Simulation summary

With rev-vdW-DF2, we obtain for a bilayer of H-MoSeTe (Te-Mo-Se from the bottom) on H-MoSeTe (Se-Mo-Te from the bottom) midway between AbA BaB and AbA CbC stacking (stacking sequence read from the bottom up, capital letters denote anions) (remark: not checked against measurements; sensitive to the choice of valence shells) a ΔE relative to AbA BaB stacking of 41.73 meV per unit cell and a vdW gap d_vdW (atomic plane to atomic plane) of 3.702 Å.

With DFT-r2SCAN, we obtain for an extra Zn atom in borophosphosilicate glass with three B and two P to 14 Si (charge 0, mean over cells) (remark: the glass is a bond-switching model) a QTAIM charge of Zn at the start of migration of 1.41 e, an initial-state total magnetic moment for migration of 0.0 μB, a distance between Zn and the closest neighboring atom in the initial configuration for migration of 1.85 Å and a glass strain energy at the initial minimum of the migration path of 6.87 eV.

With DFT-r2SCAN, we obtain for Nb at the Σ13 (31-40) symmetric tilt grain boundary about [0001] in hcp Ru (1 solute atom per 0.83 nm²) (remark: this method missed its lab check) a ΔE_seg for the most stable segregation site, bulk Ru substitutional reference (negative = attractive) of -1.01 eV.

With DFT-HSE06, we obtain for lithium substituting for gallium (Li_Ga) in monoclinic Ga2O3 (charge +1, spin 3/2, on the Ga site with 4 O at a mean 1.84 Å, about Cs symmetry, nucleus: Ga with 6 O at 1.93 to 2.06 Å, 2.03 Å from the atom with the most spin, mean of 2 alike) (remark: the ground state is unsure; the isotropic part lacks core polarization) a ⁶⁹Ga A-tensor eigenvalue of least magnitude of -20.8 MHz, an intermediate-magnitude principal value of the ⁶⁹Ga hyperfine tensor of -21.1 MHz and a ⁶⁹Ga principal hyperfine coupling constant (largest in magnitude) of -21.7 MHz.

With HSE06 on r2SCAN geometries, we obtain for a Zn atom (neighbours O at 1.86, 2.02, 2.16 and 2.18 Å; nearest metal Zn at 2.87 Å; 2.42 Å from the defect) at an O vacancy (charge +2; the missing O was bonded to 1 Ga and 2 Zn; nearest metals Zn at 1.9 Å, Ga at 2.4 Å, Zn at 2.4 Å, Ga at 2.7 Å and Zn at 2.8 Å) in amorphous GaZnO_x (Ga/Zn = 1/1) (remark: such values missed their lab check; a learned potential made the glass; the sign means little, as η is near 1) a C_Q (e²qQ/h) of ⁶⁷Zn of 39.1 MHz and an electric-field-gradient (EFG) asymmetry η of 0.96.

Calculations on a Cl atom (bonded to Hf, and to Ti of the surface; one of 2 alike) of intact adsorbed HfCp2Cl2 on pristine TiN (100) facet (adsorbed at a surface density of 0.86 × 10¹⁴ per cm²) with RPBE ΔSCF on r2SCAN+rVV10 geometries (remark: its lab check passed, but had no case like this) yield a BE(Cl 2p3/2) relative to the Fermi edge with single-line experimental calibration of 199.46 eV.

With DFT-HSE06, we obtain for Al on Si's site next to interstitial C in diamond cubic Si (Fd-3m) (net spin 0 μB at charge +1 and 1 μB at charge 0, in a metastable form at charge +1) (remark: the same atoms are lower as another defect; one charge would lose its carrier to a band) a configuration-coordinate difference ΔQ between the q = +1 and q = 0 equilibrium geometries of 1.35 amu^½ Å and a max. atomic displacement, +1/0 of 0.16 Å.

With DFT (LDA), we obtain for Y,Cl-codoped polar orthorhombic ZrO2 (Pca2₁) with Y on 6.25% of cation sites and Cl on 3.12% of anion sites (zero stress, single Zr30Y2O62Cl2 SQS, single domain, axis 1 ∥ long axis, axis 3 ∥ P (fluorite reference)) (remark: not checked against measurements) a stiffness coefficient C11 of 380 GPa, a stiffness coefficient C22 of 355 GPa, a stiffness coefficient C33 of 333 GPa, a stiffness coefficient C23 of 119 GPa, a stiffness coefficient C13 of 117 GPa and a stiffness coefficient C12 of 158 GPa.

With G0W0@ωB97X-D3(BJ)//ωB97X-D3(BJ), we obtain for gaseous GaMe2(acac) (name: (acetylacetonato)dimethylgallium) (remark: not checked against measurements) an ionisation energy of occupied level 20, counted from the highest, degenerate levels grouped of 21.5 eV, an ionisation energy of occupied level 21, counted from the highest, degenerate levels grouped of 22.9 eV, an ionisation energy of occupied level 22, counted from the highest, degenerate levels grouped of 24.2 eV, an ionisation energy of occupied level 23, counted from the highest, degenerate levels grouped of 25.0 eV, an ionisation energy of occupied level 24, counted from the highest, degenerate levels grouped of 25.0 eV and an ionisation energy of occupied level 25, counted from the highest, degenerate levels grouped of 25.2 eV.

With HSE06 on r2SCAN geometries, we obtain for an O atom (bonded to 4 Zn; 3.25 Å from the defect) at an O vacancy (charge 0; the missing O was bonded to 1 Ga and 3 Zn; nearest metals Ga at 1.6 Å, Zn at 1.7 Å, Zn at 1.9 Å, Zn at 2.4 Å and Zn at 3.4 Å) in amorphous InGaZnO_x (In/Ga/Zn molar ratio 2/1/3) (remark: such values missed their lab check; a learned potential made the glass) a C_Q(¹⁷O) of 3.68 MHz.

With rev-vdW-DF2, we obtain for the surface reaction Rh(CH2CHCH2)(CO)2(ads) + O(ads) → Rh(CH2CHCH2)(CO)(ads) + CO2(ads) on Rh(111) bearing 7.9 preadsorbed O per nm² (surface cell area 1.01 nm²) (remark: this method missed its lab check on clean surfaces' barriers; the layer rearranges into a higher form than its reference, and a lower one may exist; the search may have missed a lower arrangement of the layer) an energy barrier measured from the isolated adsorbed reactants of 1.33 eV.

With DFT-r2SCAN, we obtain for an O atom (bonded to 1 In and 3 Ga; 3.92 Å from the defect) at an O vacancy holding one H (charge -1; as H on metal; the missing O was bonded to 1 In and 2 Ga; nearest metals Ga at 1.7 Å, In at 1.9 Å, Ga at 2.1 Å, Ga at 3.1 Å and Ga at 3.6 Å) in amorphous In-Ga oxide (In:Ga = 1:5) (remark: not checked against measurements; a learned potential made the glass; metals trap two of the electrons, and in HSE06 such forms are almost never as stable as charge +1; without the cell's charged background, about 0.2 eV higher per unit of positive charge; with the core hole its sign may differ) an initial-state O 1s core-level shift (CLS) from the mean O binding energy in the defect-free film of -0.15 eV and an O 1s binding energy shift in the initial-state approximation, relative to the same atom without the defect of 0.03 eV.

With DFT-r2SCAN, we obtain for an extra Co atom in amorphous La2O3 (charge +2, mean over cells' lowest sites) (remark: a learned potential made the glass) a QB(Co) of 1.10 e and a total magnetisation of 3 μB.

Calculations on the gas-phase reaction Al(N(CH3)2)2(CH3) → AlH(N(CH3)2)(CH3) + CH3NCH2 with transition-state theory on PBE0-D3(BJ) with Lindemann falloff (remark: the same calculation in ωB97M-V missed its lab check on main-group rates; the saddle lies below the separated products) yield a log10 of the rate constant in s⁻¹ at 300 °C in 100 Pa of N2 of -2.2.

With harmonic transition-state theory on RPBE//rev-vdW-DF2, we obtain for the cleavage reaction Si2H6(a) → 2 SiH3(a) on the (CH3)3CN-covered Mo(110) facet (1.7 (CH3)3CN per square nanometre) (surface cell area 1.75 nm²) (remark: an adsorbed state may be short-lived; only a state on top of the layer, and a chemisorbed one may have been missed; it may split as it lands; the path may rise further; only an estimate, as no saddle converged; further bonds break past the saddle; the reactant is unbound in this method, so this means little) a log10 of the rate constant of the forward reaction in s⁻¹ at 200 °C of -0.4, a log10 of the rate constant of the forward reaction in s⁻¹ at 300 °C of 1.5 and a log10 of the rate constant of the forward reaction in s⁻¹ at 400 °C of 2.9.

Calculations on antipolar orthorhombic Hf0.5Zr0.5O2 (Pbca) with 6.25% of the cations replaced by Al and 3.12% of the anions by H (zero stress, one Hf15Zr15Al2O62H2 special quasirandom structure (SQS)) with DFT-r2SCAN (remark: not checked against measurements) yield a shortest axis of the pseudocubic unit cell of 5.008 Å, an intermediate pseudocubic lattice parameter of 5.044 Å and a pseudocubic long-axis length of 5.215 Å.

With DFT-PBEsol, we obtain for the band of the bend of OH bonded to Si (mixed with the Si-O stretch of OH bonded to Si; motion of the slab's own bonds; 3 modes per cell) at the reacting site before the step O-H* + Si(nPr)(OMe)3 → O-Si(nPr)(OMe)2* + MeOH on alpha-cristobalite SiO2 (101) surface carrying 4.9 × 10¹⁴ single silanols/cm² (cell area 1.6 nm²) (remark: such values missed their lab check in r2SCAN+rVV10) an intensity-weighted average harmonic wavenumber of 992 1/cm.

Calculations on a stepped Ta(110) surface with a single Mg adatom at a close-packed step with transition-state theory on r2SCAN+rVV10 with PBEsol's prefactor (remark: this method missed its lab check on barriers; the slab's magnetism may be an artefact; only a scale, as the barrier is under 3 kT) yield a periphery-diffusion hopping rate per path along the foot of the step at 400 °C of 1.8e+11 s⁻¹.

With DFT-HSE06, we obtain for a defect pair of yttrium substituting for hafnium and aluminum substituting for hafnium (Y_Hf–Al_Hf) in m-HfO2 (charge -1, spin 1/2, about C1 symmetry, nucleus: Y with 7 O at 2.14 to 2.53 Å, part of the defect, 2.53 Å from the atom with the most spin) (remark: this charge is never the stable one) a Voronoi spin population of the atom of 0.009 electrons, a spin-up minus spin-down s occupation in the atom's PAW sphere of 0.001 electrons, a local p-channel spin population (PAW-sphere projection) of 0.009 electrons, a Nd↑ − Nd↓ in the atom's PAW sphere of 0.004 electrons and a f-orbital spin population in the atom's PAW sphere of 0.001 electrons.

With HSE06 at r2SCAN's lattice, we obtain for a defect pair of boron substituting for aluminum and boron substituting for aluminum (B_Al–B_Al) in 2H-AlN (charge +1, C1 symmetry, local vibrational mode: the 2nd highest of 2) an ω_harm of 986 1/cm.

Calculations on the gas-phase ligand exchange via proton transfer SnCl4 + CH3CH(CH3)OH → Sn(CH3CH(CH3)O)Cl3 + HCl with PW6B95-D3(BJ)//ωB97X-D3(BJ) yield a reaction enthalpy ΔHr (298 K) of 46.9 kJ mol⁻¹.

Calculations on Be on Al's site next to a vacancy of As in zinc-blende AlAs (F-43m) (charge 0, atom: Be with 3 As at 2.21 to 2.22 Å, part of the defect) with r2SCAN ΔSCF (remark: such values missed their lab check, which had only other elements; one k-point can split like atoms by about 0.3 eV; functionals differ on Be's initial-state shifts) yield an initial-state term of ΔEB(Be 1s) (reference: Be on the Al site, defect charge -1) of 0.62 eV.

With LAK on r2SCAN geometries, we obtain for an O atom (bonded to 1 Ga and 2 Zn; 2.98 Å from the defect) at an O vacancy with one H 2.9 Å away (charge -1; as H on metal; the missing O was bonded to 3 Ga; the metals nearest to the vacant site are Ga at 1.6 Å, Ga at 1.6 Å, Ga at 2.1 Å, Ga at 3.4 Å and Ga at 3.4 Å) in amorphous GaZnO_x (Ga/Zn = 5/1) (remark: such values missed their lab check; a learned potential made the glass; metals trap two of the electrons) a C_Q(¹⁷O) of 4.79 MHz.

With r2SCAN+rVV10, we obtain for wurtzite AlN with B on 4.17% of the cation sites and La on 4.17% of the cation sites (stress-free, one quasi-random Al44B2La2N48 cell, lowest unconstrained path found for polarization reversal in 48 formula units) a volume per cation at the transition state of 21.52 Å³, a c/a at the transition state of 1.603 and a theoretical band gap (at the transition state) of 3.53 eV.